{"compound": "GaIn3N6Sc2", "space_group": "#12", "system": "neutral missing In atom (VIn) (site 2 of 2), 36-atom host supercell", "method": "r2SCAN", "remark": "doubtful: the cells may differ in a second way, such as a distortion that only some of them made, so their differences needn't come from the stated change", "maximum atomic displacement in the host lattice [Å]": 0.306}
{"compound": "LiVF6", "space_group": "C2/m", "system": "neutral He interstitial, 32-atom cell", "method": "r2SCAN", "maximum atomic displacement in the host lattice [Å]": 0.159}
{"compound": "O2S3Sb2Sr2", "space_group": "#12", "system": "neutral Sb self-interstitial (Sb_i), 27-atom host supercell", "method": "HSE06", "maximum atomic displacement in the host lattice [Å]": 0.956}
{"compound": "AgF6KZr", "space_group": "#149", "system": "neutral H interstitial (H_i), 27-atom host supercell", "method": "HSE06", "maximum atomic displacement in the host lattice [Å]": 2.222}
{"compound": "NaSrLaBr6", "space_group": "P3", "system": "neutral Br interstitial, 27-atom cell", "method": "r2SCAN", "maximum atomic displacement in the host lattice [Å]": 1.427}
{"compound": "Pb4SnS5", "space_group": "C2/m", "system": "neutral S interstitial, 30-atom cell", "method": "r2SCAN+rVV10", "maximum atomic displacement in the host lattice [Å]": 1.076}
{"compound": "CuGaTa4", "space_group": "#124", "system": "neutral O interstitial (O_i), 24-atom host supercell", "method": "r2SCAN", "maximum atomic displacement in the host lattice [Å]": 0.187}
{"compound": "CuGe2La2Pd", "space_group": "#187", "system": "neutral Pd self-interstitial (Pd_i), 24-atom host supercell", "method": "r2SCAN", "maximum atomic displacement in the host lattice [Å]": 0.610}
{"compound": "Ta3Ni", "space_group": "Pm-3n", "system": "neutral N interstitial, 32-atom cell", "method": "r2SCAN", "maximum atomic displacement in the host lattice [Å]": 0.234}
{"compound": "In5As2Sb3", "space_group": "Cm", "system": "neutral H interstitial, 30-atom cell", "method": "r2SCAN", "maximum atomic displacement in the host lattice [Å]": 0.534}
{"compound": "NaInTiF6", "space_group": "P312", "system": "neutral F vacancy, 27-atom cell", "method": "r2SCAN", "maximum atomic displacement in the host lattice [Å]": 0.681}
{"compound": "Ag2BiCs4P", "space_group": "#38", "system": "neutral Cs self-interstitial (Cs_i), 32-atom host supercell", "method": "r2SCAN", "maximum atomic displacement in the host lattice [Å]": 1.736}